Simulation summary

CHCCCH adsorbed on Rh(100) | RPBE//rev-vdW-DF2 (remark: the same calculation in rev-vdW-DF2 missed its lab check) | adsorption energy E_ads (negative = bound) -3.72 eV | E_form using CH₄ gas and H₂ gas as references 5.30 eV
sapphire (Al₂O₃), Zr(Al)-La(Al) pair, charge -1, spin 1, about C1 symmetry, nucleus: O with 2 Al at 1.72 to 1.80 Å, 1 Zr at 2.13 Å and 1 La at 2.16 Å, 2.13 Å from the atom with the most spin | hybrid DFT (HSE06) | ¹⁷O hyperfine coupling (A_xx + A_yy + A_zz)/3 2.86 MHz | A_dip(¹⁷O) (A∥ = A_iso + 2A_dip) 1.27 MHz | ¹⁷O quadrupolar coupling constant C_Q 3.12 MHz | EFG asymmetry parameter η 0.82 | atomic spin population (Voronoi partitioning) 0.079 electrons | s contribution to the site's PAW-sphere spin magnetisation -0.001 electrons
bare (111)-oriented Ir, band of the symmetric B-F stretch of F bonded to B (one mode per cell) at the reacting site before the step F* + BF2* → BF3 (earlier: BF3 dissociates at its bond to F), 1.0 nm² surface cell | rev-vdW-DF2 | average bond length for the stretching mode 1.334 Å
β-Ga2O3 (space group C2/m), Al on Ga's site next to Mg on Ga's site, charge -1, on the Ga site with 6 O at 1.94 to 2.08 Å, atom: Al with 6 O at 1.83 to 2.04 Å, part of the defect | PBEsol ΔSCF on r²SCAN geometries (remark: such values missed their lab check, which had only other elements) | Al 2p core-level binding energy shift relative to substitutional Al on the Ga site in charge state 0 -0.50 eV
SiO₂ (amorphous, ordinary density, from bond switching), reaction Si-O + H2 → Si-H + H-O of one molecule with one Si-O bond, site selected as typical, Si–O distance 1.62 Å, first shell of 4 O for the attacked Si and 2 Si for the leaving O, Si–O–Si = 127° | r²SCAN on r²SCAN+rVV10 geometries (remark: the same calculation in r2SCAN+rVV10 missed its lab check on reaction energies; the glass is a bond-switching model) | reaction energy relative to the gas-phase molecule and the pristine glass (negative = exothermic) 1.79 eV
In-Ga-O in the amorphous phase (In:Ga at. ratio 1:5), O atom (of a hydroxyl; neighbours Ga at 1.82 Å (which has 4 O), Ga at 2.05 Å (6 O); H at 0.980 Å; 0.98 Å from the defect) at interstitial H (charge -1; as a hydroxyl; nearest metals Ga at 2.3 Å, Ga at 2.6 Å, In at 2.7 Å, Ga at 2.8 Å and Ga at 3.1 Å) | HSE06 ΔSCF on r²SCAN geometries (remark: a learned potential made the glass; metals trap two of the electrons, and in HSE06 such forms are almost never as stable as charge +1; without the cell's charged background, about 0.2 eV higher per unit of positive charge) | E_B(O 1s) − ⟨E_B(O 1s, defect-free film)⟩ 1.68 eV
reactant-side complex (gas-phase ligand exchange, Al(CH₃)₂Cl + TiCl₄ → Al(CH₃)Cl₂ + Ti(CH₃)Cl₃), singlet spin state | PBE0-D3(BJ)//ωB97X-D3(BJ) (remark: not checked against measurements) | ΔH(298 K) relative to separated reactants -52.4 kJ mol⁻¹
In-Zn-O in the amorphous phase (In:Zn at. ratio 1:2), O atom (bonded to 1 In and 3 Zn; 1.57 Å from the defect) at an O vacancy (charge +2; the missing O was bonded to 2 In and 2 Zn; nearest metals Zn at 1.7 Å, In at 2.2 Å, In at 2.3 Å, Zn at 2.9 Å and Zn at 3.2 Å) | DFT (r2SCAN) (remark: not checked against measurements; a learned potential made the glass; without the cell's charged background, about 0.2 eV higher per unit of positive charge; with the core hole its sign may differ) | initial-state oxygen 1s core-electron binding energy minus its mean value in the film without defects 0.11 eV | initial-state O 1s core-level shift (CLS) from the same atom's binding energy in the pristine structure 0.07 eV
In-Zn-O in the amorphous phase (In:Zn at. ratio 2:1), In atom (bonded to 6 O at 2.08 to 2.32 Å), defect-free, melt-quenched sample 8 | LAK on r²SCAN geometries (remark: such values missed their lab check, which had only other elements; a learned potential made the glass) | QCC C_Q for In-115 -87 MHz
the reaction Al(CH3)2ClI* → Al(CH3)2Cl* + I* on Al/Cu-terminated η2-CuAl(001) (axes b < c < a) | r²SCAN+rVV10//rev-vdW-DF2 (remark: the same calculation in rev-vdW-DF2 missed its lab check) | activation energy (E_a) relative to the adsorbed reactant state 0.50 eV
bare rutile GeO2(110), etch step *OH + *OH → *O + H2O(g) (H2O forming from OH and a neighbouring OH; once the site has reacted with 2 HF), 1.07 nm² cell | transition-state theory on r²SCAN+rVV10 (remark: not checked against measurements; sensitive to the slab's thickness; the initial surface may have a lower form; the products lie above the transition state) | log10(k/s⁻¹) for barrier crossing at 25 °C -21.7 | log10(k/s⁻¹) for barrier crossing at 250 °C -6.6 | log10(k/s⁻¹) for barrier crossing at 600 °C 1.5
amorphous In2O3, reaction In-O + H2S → In-SH + H-O of one molecule with one In-O bond, at one 2.1 Å bond picked as typical, with the attacked In bonded to 5 O, and the leaving O to 4 In at angles of 99°, 106° and 126° to the bond | r²SCAN+rVV10 (remark: not checked against measurements; a learned potential made the glass; other bonds change too; the search is unsure in glasses with a metal; includes a lasting rearrangement of the glass) | relative energy ΔE of the reactant complex (free gas + empty glass = 0) 3.70 eV
third intermediate, H₂F₃⁻(aq) cleavage of Si-N in Si(NH₂)(OH)₂-N(SiH₃)₂ (Si₃N₄ cluster), 3 further explicit waters, etchant at 1 mol/L, associative path; at this point: adduct | ωB97M-V/SMD//B3LYP-D4 | WBI of the Si–N bond to the leaving group 0.41 | IAO net charge q(Si) of the central atom 1.86 e | IAO charge on the leaving N -1.09 e
atomic Si adsorbed on Si-terminated tetragonal WSi2(112) precovered with 14.5 Si per nm², supercell area of 1.24 nm² | rev-vdW-DF2 (remark: the search may have missed a lower arrangement of the layer) | net adsorbate charge (Bader partitioning of the electron density) 0.24 e | change in surface work function after adsorption -0.11 eV | largest harmonic frequency of the adsorbed species 295 cm^-1
(0001) surface of β-Si₃N₄ covered with NH₂ (6.0 nm⁻²) and NH (6.0 nm⁻²), reaction N-H* + B(OMe)3 → N-B(OMe)2* + MeOH (first ligand exchange), cell area 1.50 nm² | r²SCAN+rVV10 | E_HOMO − E_vac of the slab after the reaction step with any gaseous product removed -4.36 eV | E_LUMO − E_vac of the slab after reaction, with any gaseous byproduct removed -0.59 eV | outward dipole moment change Δμ per cell after the reaction step, relative to the surface before it, excluding any gas-phase product -0.10 e Å
a-InGaZnO (In:Ga:Zn = 1:4:1), O atom (bonded to 1 In and 3 Ga; 2.92 Å from the defect) at an O vacancy holding two H (charge +2; as one H on metal and a hydroxyl; the missing O was bonded to 1 In, 1 Ga and 1 Zn; nearest metals Ga at 2.0 Å, In at 2.2 Å, Zn at 2.2 Å, Ga at 3.2 Å and Ga at 3.8 Å) | HSE06 on r²SCAN geometries (remark: such values missed their lab check; a learned potential made the glass) | C_Q(¹⁷O) 2.46 MHz
Li-doped rocksalt Zn₀.₆₇Mg₀.₃₃O with 4.17% cation substitution and charge-compensating vacancies on 2.08% of the oxygen sites, cell and ions relaxed to zero stress, single Zn₃₀Mg₁₆Li₂O₄₇ SQS cell | HSE06 on r²SCAN+rVV10 geometries (remark: the same calculation in r2SCAN+rVV10 missed its lab check) | energy relative to the wurtzite-type (B4) structure 87.4 meV per formula unit
reaction Ni(tmeda)Cl2* → NiCl2* + tmeda* on Al/Ni-terminated NiAl(110) precovered with 5.5 C2H5 per nm², 1.64 nm² cell, tmeda: tetramethylethylenediamine | harmonic transition-state theory on optB88-vdW//rev-vdW-DF2 (remark: the same calculation in rev-vdW-DF2 missed its lab check on clean surfaces' barriers; the layer has a lower arrangement that the search missed; the search may have missed a lower arrangement of the layer; any barrier to entering the layer is left out; DFT didn't follow the whole path; may be too fast, as any rise to the separated fragments isn't counted) | log10 γ (reaction probability per gas-phase collision with the surface, no blocking by the layer, 300 °C) -0.1
reconstructed, unterminated monoclinic HfO₂ (001), recoil ejection of Hf from the surface, kick 50° from the outward normal at a random open azimuth to the Hf atom, which has 5 Hf-O bonds to the surface and lies 0.92 Å below the highest atom, 1.06 nm² cell at 0 K, one trajectory after a recoil of 41.04 eV, the departing fragment being the kicked atoms with any ligands that hung on them, less any that have broken away | r²SCAN molecular dynamics (remark: may be off, as the trajectory didn't conserve energy well) | peak force opposing the fragment's departure 7.93 eV/Å | rise of the leaving fragment at the point of greatest force pulling it back 4.30 Å
Si substituting for Sc at the coincidence interface of Al3Sc(111) with Si-terminated 3C-SiC(111), A = 1.16 nm² per solute, coincidence lattice of 4:13 surface meshes, azimuthal rotation 13.9°, SiC strained by 4.1% and 4.1% | DFT (PBEsol) (remark: not checked against measurements; an idealized interface, with no sites tried inside the SiC) | segregation energy at the most stable site, relative to a substitutional site in bulk Al₃Sc (negative = favorable segregation) -1.62 eV
bilayer In₂S₃ in the α-In₂Se₃ structure, fourfold sides pointing away from the interface, on the sliding path from AbBcA BaCcB to AbBcA CbAaC stacking, compressed along the stacking direction at 1 GPa, stacking written bottom first, anions in caps | r²SCAN+rVV10 (remark: not checked against measurements; a layer's own planes slip at some shifts, so it may keep its form only by symmetry; a change to the β form may be easier than sliding) | barrier height along the sliding path 32.50 meV per unit cell | areal sliding energy barrier 2.509 meV/Å²
InAl3P4 (space group P-43m), B on P's site, an ordered alloy | DD-RSH-CAM | E(+1/0) - E_VBM 0.17 eV | E_CBM - E(+1/0) 2.38 eV | E(0/-1) - E_VBM 0.72 eV | E_CBM - E(0/-1) 1.83 eV | E(-1/-2) - E_VBM 1.28 eV | E_CBM - E(-1/-2) 1.26 eV
O vacancy with added 2 H near the interface of SiO2 on relaxed Si0.5Ge0.5(001), at a depth of 0.0 Å in amorphous SiO₂ from interface 1 | DFT (r2SCAN) (remark: one site in one model; one charge is only metastable; the passivant doesn't stay bonded at the defect; the same calculation in HSE06 missed its lab check) | defect transition level (+2/+1) above E_V of Si₀.₅Ge₀.₅ -0.22 eV | defect transition level (+2/0) above E_V of Si₀.₅Ge₀.₅ -1.73 eV | defect transition level (+1/0) above E_V of Si₀.₅Ge₀.₅ -3.24 eV
one Si atom on free-standing graphene with a 21.8° tilt boundary of pentagons and heptagons | transition-state theory on rev-vdW-DF2 on r²SCAN+rVV10 geometries (remark: not checked against measurements; bonds of the sheet break open; a lower site may be missing; the atom probably desorbs more easily than it passes; rough, by a factor of ten or more; no tunnelling) | log10 k (k in s⁻¹) for crossing the sheet's penetration barrier at 25 °C, starting from the landing site -53.3 | log10 k (k in s⁻¹) for crossing the sheet's penetration barrier at 400 °C, starting from the landing site -16.9
isomerization of adsorbed cyclo[CH(CH₃)CH₂N(CH₃)₂SiHO] to adsorbed SiHN(CH₂CH(CH₃)(O))(CH₃)₂ on the (111) facet of Ni | rev-vdW-DF2 (remark: this method missed its lab check) | activation energy (E_a) relative to the adsorbed reactant state 1.28 eV
reaction Cu(P(CH3)3)(acac)* → Cu(CH3C(O)CHC(CH2)O)(P(CH3)3)* + H* on Al-terminated θ-CuAl2(001) precovered with 1.6 acac per nm², 1.83 nm² cell, acac: acetylacetonate | harmonic transition-state theory on optB88-vdW//rev-vdW-DF2 (remark: the same calculation in rev-vdW-DF2 missed its lab check on clean surfaces' barriers; the surface itself rearranges; any barrier to entering the layer is left out; may be too fast, as any rise to the separated fragments isn't counted) | log10 γ (reaction probability per gas-phase collision with the surface, no blocking by the layer, 300 °C) 0.0
a-InGaZnO (In:Ga:Zn = 3:1:1), O atom (bonded to 2 In and 2 Ga; 3.50 Å from the defect) at an O vacancy (charge +2; the missing O was bonded to 2 In and 2 Zn; nearest metals In at 2.0 Å, In at 2.2 Å, Zn at 2.6 Å, Zn at 2.9 Å and Zn at 3.1 Å) | LAK on r²SCAN geometries (remark: such values missed their lab check; a learned potential made the glass; includes a lasting rearrangement of the glass; the sign means little, as η is near 1) | C_Q(¹⁷O) -1.62 MHz
GaN, Zn(Ga)-Mn(Ga) pair, charge 0, spin 3/2, about Cs symmetry, nucleus: N with 1 Mn at 1.81 Å, 2 Ga at 1.97 Å and 1 Zn at 2.13 Å, 1.81 Å from the atom with the most spin | r²SCAN on HSE06 geometries | e²Qq/h (¹⁴N) 1.15 MHz | atomic spin population (Voronoi partitioning) -0.061 electrons
tetragonal HfSiO₄ (space group I4₁/amd), v(O)-B(Si) pair, charge +1, Cs symmetry, local vibrational mode: the 3rd highest of 3, in a phonon gap | PBEsol at r²SCAN's lattice (remark: its lab check passed, but had no case like this) | wave number within the harmonic approximation 696 cm^-1
the aqueous cleavage of the Si-N bond of SiF3-N(CH3)SiH3 (a cluster model of SiCN) by water, 3 further explicit waters, in pure water, associative path | DLPNO-CCSD(T)/CBS//B3LYP-D4 plus ωB97M-V/SMD solvation (remark: this method missed its lab check) | Gibbs free energy of association of the separated reactants into the reactant complex at 25 °C 27.1 kJ mol⁻¹ | G_rel of the 1st TS (forming Si–O bond, 25 °C, zero at separated reactants) 46.1 kJ mol⁻¹ | relative Gibbs energy of intermediate 1 (adduct, 25 °C, separated reactants = 0) 21.6 kJ mol⁻¹ | ΔG(separated reactants → TS2) at 25 °C (H transfer) 55.6 kJ mol⁻¹ | second-intermediate free energy referenced to the free reactants (adduct, 25 °C) -18.7 kJ mol⁻¹ | ΔG of the product complex vs. separated reactants (25 °C) -56.7 kJ mol⁻¹
wurtzite-type GaN containing 8.33 at.% substitutional phosphorus on an anion basis, relaxed lattice, Ga₄₈P₄N₄₄ simulation cell | hybrid DFT (HSE06) (remark: this method missed its lab check) | calculated E_g (counting any defect levels) 2.76 eV
additional O atom in a-Ni₅₀Zr₅₀, averaged over supercells, no ZPE correction | RPBE on rescaled r²SCAN geometries (remark: not checked against measurements; a site's energy may be too low, if the glass itself settled; a most stable site has a host atom moved to another place, and a lower one may have been missed; a learned potential made the glass) | lowest site solution energy per atom referenced to gaseous O₂ in its triplet state -4.49 eV